First-principles data

NiCuS2 [P-4m2, No. 115] by r2SCAN -> largest spin moment within a sphere 0.95 μB